Simulation summary

compound & space group & case & method & remark & result \\
\hline
bare (110) face of tungsten & - & reaction [S]* + Mo(NMe2)4 → NMe2* + [S]Mo(NMe2)3* (Mo(NMe2)4 = tetrakis(dimethylamido)molybdenum) at a full inhibitor layer of butanethiol (bound by BuSH → C4H9* + S* + ½ H2; 2.7 per nm²), slab cell with a surface area of 1.48 nm² & optB88-vdW//r2SCAN+rVV10 & not checked against measurements; the top may be a constrained point on the way into the layer & transition-state energy relative to the separated reactants -0.42 eV \\
polar orthorhombic (Pca21) ZrO2 with Ba on 3.12% of the cation sites and compensating vacancies on 1.56% of the O sites & - & (001) film at -1% biaxial strain, one quasi-random Zr31BaO63 cell, uniform polarization reversal with oxygen crossing the cation planes, through Pbcm & r2SCAN+rVV10 & - & mean anion travel with respect to the cation sublattice 0.663 angstrom; path-averaged effective charge of an anion -2.00 e \\
h-BN-like bulk GaN (layers kept flat) with 16.7 cat.% Sc filling consecutive basal planes one at a time & - & fully relaxed Ga40Sc8N48 supercell & HSE06 on r2SCAN+rVV10 geometries & not checked against measurements & relative energy with respect to the wurtzite phase 366.1 meV per formula unit \\
gas-phase ion-pair formation e⁻ + VMe3 → VMe2⁺ (rearranged) + CH3⁻ + e⁻ & - & - & B2GP-PLYP-D3(BJ)//ωB97X-D3(BJ) & not checked against measurements & thermodynamic threshold energy at 0 K 8.68 eV \\
cluster of 4 Ag atoms on Ru(0001) & - & most favorable adsorption geometry found, cluster unreacted with the surface & RPBE & the same calculation in r2SCAN+rVV10 missed its lab check & energy per atom to break the cluster up completely into isolated adatoms on the surface 0.03 eV; adatom detachment energy (one atom, final state an isolated adatom) 0.05 eV; E_form per atom (vs. bulk metal) -0.16 eV; per-atom atomisation energy of the adsorbed cluster into gas-phase atoms, leaving the clean slab 2.18 eV; fragmentation energy into adsorbed clusters of 2 and 2 atoms 0.08 eV \\
4H-SiC & P63mc & interstitial Al, 4H polytype, charge +3, no free-carrier scattering, 1e20 defects/cm³ & r2SCAN + T-matrix and Boltzmann transport & this method missed its lab check on dopants that give free carriers; the defect's scattering is probably a little low & mean inverse phonon lifetime at 2 THz from defect-induced force-constant changes alone 0.053 ns⁻¹; mean inverse phonon lifetime at 3 THz from defect-induced force-constant changes alone 0.29 ns⁻¹; mean inverse phonon lifetime at 4 THz from defect-induced force-constant changes alone 1.0 ns⁻¹; mean inverse phonon lifetime at 6 THz from defect-induced force-constant changes alone 7.7 ns⁻¹; mean inverse phonon lifetime at 8 THz from defect-induced force-constant changes alone 84 ns⁻¹; mean inverse phonon lifetime at 12 THz from defect-induced force-constant changes alone 200 ns⁻¹ \\
amorphous Ta2O5 surface with OH at an areal density of 4.7 nm⁻² & - & adsorbed product of the step O-H* + Ti(NMe2)4 → O-Ti(NMe2)3* + HNMe2, θ = 0.79 nm⁻² & r2SCAN on r2SCAN+rVV10 geometries & one small patch, and a learned potential made the glass; the surface is metastable, as it has a lower form; the product may have lower forms & ΔE_vac relative to the adsorbate-free surface -0.24 eV \\
gaseous BMeBr2⁻ & - & doublet, anion of: dibromo(methyl)borane & ωB97X-D3(BJ) & - & zero-point energy 1.115 eV; minimum harmonic frequency ω_min 140 1/cm; highest ν_harm 3102 1/cm \\
InGaZnO4 quenched into the amorphous state at 3 K ps⁻¹ & - & Zn atom (bonded to 4 O; 3.73 Å from the defect) at an O vacancy holding one H (charge -1; as H on metal; the missing O was bonded to 1 In, 1 Ga and 2 Zn; nearest metals Ga at 1.2 Å, Ga at 1.7 Å, Ga at 2.8 Å, Zn at 3.0 Å and In at 3.3 Å) & HSE06 on r2SCAN geometries & such values missed their lab check; a learned potential made the glass; it may ionize in a larger cell; metals trap two of the electrons, and in HSE06 such forms are almost never as stable as charge +1 & electric quadrupole interaction constant C_Q(⁶⁷Zn) -22.7 MHz \\
electron-induced heterolytic cleavage TaO2Cl → TaOCl⁺ + O⁻ in the gas phase & - & - & r2SCAN-D4//ωB97X-D3(BJ) & not checked against measurements & thermodynamic threshold energy at 0 K 13.46 eV \\
gas-phase reaction of AlH(CH3)2 with SiH3N(CH3)2 to give AlH(N(CH3)2)(CH3) and SiH3CH3 & - & - & transition-state theory with Eckart tunneling on PBE0-D3(BJ)//ωB97X-D3(BJ) & not checked against measurements; overstated, as the saddle lies below the reactants & common logarithm of the high-pressure limiting rate coefficient in cm³ molecule⁻¹ s⁻¹ at 100 °C -17.3; common logarithm of the high-pressure limiting rate coefficient in cm³ molecule⁻¹ s⁻¹ at 200 °C -17.1; common logarithm of the high-pressure limiting rate coefficient in cm³ molecule⁻¹ s⁻¹ at 300 °C -16.9; common logarithm of the high-pressure limiting rate coefficient in cm³ molecule⁻¹ s⁻¹ at 400 °C -16.8 \\
GaAs & - & vacancy–O defect pair (V_Ga–O_As), charge -1, spin 1/2, about Cs symmetry, nucleus: Ga with 4 As at 2.46 to 2.50 Å, 2.47 Å from the atom with the most spin, mean of 2 alike & HSE06 hybrid DFT & the isotropic part lacks core polarization & gallium-69 contact hyperfine constant 34.6 MHz; ⁶⁹Ga anisotropic hyperfine parameter b (A∥ = a + 2b) 11.6 MHz \\
Sb on In's site beside a vacancy of Se in free-standing monolayer InSe & - & - & rev-vdW-DF2 & such values missed their lab check & (+1/+2) CTL above the VBM -0.11 eV; (+1/+2) CTL below the CBM 1.57 eV; (+2/+1) transition level referenced to vacuum -6.27 eV; (0/+1) CTL above the VBM 0.44 eV; (0/+1) CTL below the CBM 1.03 eV; (+1/0) transition level referenced to vacuum -5.72 eV \\
aqueous conversion of [Ru(C5H8NO2)(H2O)4]²⁺ (octahedral, doublet, ligand bound by 1 amine N and 1 carboxyl O) to [Ru(C5H9NO2)(OH)(H2O)4]²⁺ (octahedral, doublet, ligand bound by 1 carboxyl O, protonated at amine N) & - & balanced by liquid water; ligand, in any protonation state: L-prolinate & ωB97M-V/SMD//B3LYP-D4 with 12 explicit outer waters and a learned potential's vibrations & not checked against measurements; unsure by about 10 kJ/mol & standard Gibbs energy change at 25 °C 28.0 kJ/mol \\
the reaction TaNCl* → TaCl* + N* on N-terminated ε-TaN(10-11) & - & - & optB88-vdW//rev-vdW-DF2 & the same calculation in rev-vdW-DF2 missed its lab check; the saddle has no imaginary mode on a rigid slab & activation barrier relative to the adsorbed reactant 1.33 eV \\
amorphous In-Ga oxide (In:Ga = 1:1) & - & O atom (bonded to 4 In at 2.08 to 2.23 Å), defect-free, quenched sample 1 & r2SCAN with semicore states & such values missed their lab check; a learned potential made the glass & nuclear quadrupole coupling constant C_Q of ¹⁷O 1.35 MHz \\
reaction Ti(N(CH3)2)2(NH3)* → Ti(N(CH3)2)(NH3)* + N(CH3)2* on N/Ti-terminated TiN(100) & - & - & rev-vdW-DF2 & this method missed its lab check; a lower path, on which other bonds change too, may exist & activation barrier relative to the adsorbed reactant 1.72 eV \\
surface decomposition of NbF3* to NbF2* + F* on the Si termination of NbSi2(10-12) & - & - & harmonic transition-state theory on RPBE//rev-vdW-DF2 & the surface itself rearranges; no saddle, as the path falls straight to the products & log10 kf(200 °C) in s⁻¹ 12.6; log10 kf(300 °C) in s⁻¹ 12.6; log10 kf(400 °C) in s⁻¹ 12.6; common logarithm of the rate constant of the back reaction in s⁻¹ per site, at 300 °C and unit coverages 10.5 \\
V_O near the a-HfO2/1L-WS2 interface & - & distance to interface 1 = 3.2 Å, in a-HfO2, Hf coordination number 3 & HSE06+D3(BJ) & one site in one model; a lower structure may be missing; this method missed its lab check & vertical level above valence band of monolayer WS2 (charge +1 to +2) 0.59 eV; structural relaxation energy after vertical charging, q = +1 to q = +2 1.10 eV; offset ΔQ of the potential energy minima in the configuration coordinate diagram, +2/+1 5.2 amu^½ Å \\
the gas-phase dissociative electron attachment e⁻ + Ge(O)H → GeO + H⁻ & - & - & r2SCAN-D4//ωB97X-D3(BJ) & not checked against measurements & thermodynamic threshold energy at 0 K 0.18 eV \\
Cu(C2H5) adsorbed on Al-terminated θ-CuAl2(001) & - & - & rev-vdW-DF2 & - & total net Bader charge summed over the adsorbate atoms -0.80 e; adsorption-induced work function change at a coverage of one adsorbate per 1.46 nm² 0.20 eV; ω_max of the adsorbate (harmonic) 2987 1/cm \\
a-SiO2 slab with 4.1 surface OH per nm² & - & reaction O-[C3H9Si]* + HfCp(OMe)3 → O-Hf(C5H5)(OMe)2* + [C3H9Si]OMe (HfCp(OMe)3 = (cyclopentadienyl)trimethoxohafnium) at a full inhibitor layer of (dimethylamino)trimethylsilane (bound by SiMe3(NMe2) + H* → SiC3H9* + C2H7N; 2.8 per nm²), 1.45 nm² surface unit cell, gas-phase pressure of 10 Pa & transition-state theory on rev-vdW-DF2//r2SCAN+rVV10 & not checked against measurements; one patch of a glass that a learned potential made; the slab has a lower form; with estimated vibrations & log10(r_net / s⁻¹) per site at 150 °C, competing reactions neglected -21.3; log10(r_net / s⁻¹) per site at 250 °C, competing reactions neglected -18.6; log10(r_net / s⁻¹) per site at 350 °C, competing reactions neglected -16.8 \\
the aqueous cleavage of the Ge-Si bond of Ge(SiH3)3-SiH3 (a cluster model of SiGe) by water & - & 3 further explicit waters, in pure water, an alternative to the lowest path found, direct path with no adduct & r2SCAN-D4/SMD//B3LYP-D4 & this method missed its lab check; ωB97M-V's barriers for Ge and SiGe are far above those from measured etch rates & activation free energy at 25 °C (largest rise from the reactants or any earlier minimum) 223.9 kJ/mol \\
chromium at the coincidence-lattice interface of copper (111) with the (0001) face of β-phase Si3N4 & - & area per solute 0.50 nm², supercell with 9:1 surface cells, rotation angle 0°, in-plane strains in Si3N4 of -0.3% and -0.3% & RPBE & the same calculation in r2SCAN missed its lab check; an idealized interface, with no sites tried inside the Si3N4; the conductor would break within itself first; the fracture surfaces are metastable & Δ(2γ_int) per solute atom in the Rice-Wang model, solute on the Cu fracture surface (negative = embrittling) 0.71 eV \\